First-principles data

amorphous-phase InGaZnO4, O atom (bonded to 2 Ga and 2 Zn; 3.32 Å from the defect) at interstitial H (charge +1; as a hydroxyl; nearest metals Ga at 2.4 Å, In at 2.6 Å, Ga at 2.8 Å, Ga at 2.9 Å and Zn at 3.0 Å) by LAK on r2SCAN geometries (remark: such values missed their lab check; a learned potential made the glass; includes a lasting rearrangement of the glass) -> C_Q(¹⁷O) 3.39 MHz